Tetrakis(dimethylamido)hafnium adsorbed on a full inhibitor layer of (dimethylamino)dimethyl(3,3,3-trifluoropropyl)silane (bound by SiMe2(C2H4CF3)(NMe2) + H* → SiC5H10F3* + C2H7N; 1.7 per nm²), less one molecule per cell, on amorphous HfO<sub>2</sub> with 6.7 OH/nm² (surface cell area 1.19 nm², p = 10 Pa) was studied in transition-state theory on HSE06-D3(BJ)//r2SCAN+rVV10 (remark: not checked against measurements; one patch of a glass that a learned potential made; with estimated vibrations), where its log10 θ<sub>mol</sub>,eq (fractional, non-reactive) at 250 °C equals -1.4.